| compound | symmetry | case | functional | remark | result |
|---|---|---|---|---|---|
| LaIrP | I41md | -0.75% biaxial strain in the (110) plane | DFT (r2SCAN) | - | mean density of states in a window of roughly ±0.2 eV centred on E_F 0.600 states/eV per atom; E_strain 1.667 meV atom⁻¹; average in-plane normal stress (+ tensile, − compressive) -1.681 GPa |
| rock-salt lanthanum monosulfide | - | at 1 GPa | rSCAN | - | mean density of states in a window of roughly ±0.2 eV centred on E_F 0.539 states/eV per atom; average band velocity magnitude at E_F 7.421 10⁵ m/s |
| PbS6SnTi2 | P4/mmm | - | DFT (PBE) | doubtful | mean density of states in a window of roughly ±0.2 eV centred on E_F 0.251 states/eV per atom |
| LaPtSn | P-62m | - | DFT-LDA | - | mean density of states in a window of roughly ±0.2 eV centred on E_F 0.298 states/eV per atom |
| alpha-cobalt iodide | P-3m1 | - | DFT-LDA | not the ground state | mean density of states in a window of roughly ±0.2 eV centred on E_F 0.769 states/eV per atom; average band velocity magnitude at E_F 2.851 10⁵ m/s; degree of spin polarisation around E_F 74.46 %; maximum site-projected spin moment 0.823 Bohr magnetons |
| B2CoFe2Ni | Fmm2 | - | DFT (PBE) | - | mean density of states in a window of roughly ±0.2 eV centred on E_F 0.926 states/eV per atom; degree of spin polarisation around E_F -36.36 %; maximum site-projected spin moment 1.929 Bohr magnetons |
| Al5Co2MnPtNi | Pm | - | DFT-LDA | - | mean density of states in a window of roughly ±0.2 eV centred on E_F 0.524 states/eV per atom; degree of spin polarisation around E_F -8.19 %; maximum site-projected spin moment 1.132 Bohr magnetons |
| Si4TaTi | F222 | at 16 GPa | RPBE | - | mean density of states in a window of roughly ±0.2 eV centred on E_F 0.240 states/eV per atom |